First-principles data

Crystal  Space group  Case  Theory  Remark  Result
Ni2Co2Fe  C2/m, No. 12  (100) facet, 3.5 Å thick film  DFT-PBEsol  -  density of states within about 0.2 eV of the Fermi level 1.361 states/eV per atom; spin polarisation near the Fermi level -73.72 %; largest spin moment on one atom 2.730 μB
CoPtNi  P3m1  (11-20) surface, 6.6 Å film  DFT-PBEsol  -  density of states within about 0.2 eV of the Fermi level 1.216 states/eV per atom; spin polarisation near the Fermi level -60.36 %; largest spin moment on one atom 1.974 μB
ZrBaPI  R3m, No. 160  -  DFT-PBEsol  doubtful  density of states within about 0.2 eV of the Fermi level 0.378 states/eV per atom
InMnNi2  Fm-3m, No. 225  (110) facet, 6.3 Å thick film  RPBE  -  density of states within about 0.2 eV of the Fermi level 0.651 states/eV per atom; spin polarisation near the Fermi level -23.71 %; largest spin moment on one atom 3.972 μB
TaTiSiGe  Pmmn, No. 59  (100) facet, 7.2 Å thick film  DFT-PBE  -  density of states within about 0.2 eV of the Fermi level 0.560 states/eV per atom
IrPdSi2  Pmn21  -  DFT-PBEsol  -  density of states within about 0.2 eV of the Fermi level 0.176 states/eV per atom
NbFeZn2  P4/mmm  (110) surface, 3.9 Å film  DFT-PBE  -  density of states within about 0.2 eV of the Fermi level 0.541 states/eV per atom; spin polarisation near the Fermi level 26.00 %; largest spin moment on one atom 2.413 μB
Ga3Zr  I4/mmm, No. 139  (100) facet, 7.8 Å thick film  DFT-PBEsol  -  density of states within about 0.2 eV of the Fermi level 0.674 states/eV per atom
NiRhAs  P4/nmm, No. 129  (100) facet, 3.6 Å thick film  DFT (LDA)  -  density of states within about 0.2 eV of the Fermi level 0.848 states/eV per atom
MoWNb  Fmm2, No. 42  (010) facet, 11.4 Å thick film  DFT-PBEsol  -  density of states within about 0.2 eV of the Fermi level 0.831 states/eV per atom
h-Al2Ti  -  (010) facet, 12.1 Å thick film  DFT-PBE  -  density of states within about 0.2 eV of the Fermi level 0.486 states/eV per atom
Ni3Co2  Immm, No. 71  (001) facet, 18.4 Å thick film  DFT-PBEsol  -  density of states within about 0.2 eV of the Fermi level 1.238 states/eV per atom; spin polarisation near the Fermi level -74.09 %; largest spin moment on one atom 1.863 μB
MgBC  P-6m2  (11-20) surface, 4.3 Å film  PBE+D3(BJ)  -  density of states within about 0.2 eV of the Fermi level 0.161 states/eV per atom
TiS  P-6m2  (11-20) surface, 8.0 Å film  PW91  -  density of states within about 0.2 eV of the Fermi level 0.900 states/eV per atom
ordered W0.5Mo0.5  Cmme, No. 67  (010) facet, 6.7 Å thick film  DFT-PBEsol  -  density of states within about 0.2 eV of the Fermi level 0.833 states/eV per atom
hexagonal NiTe  -  (10-10) facet, 3.4 Å thick film  WC  -  density of states within about 0.2 eV of the Fermi level 0.694 states/eV per atom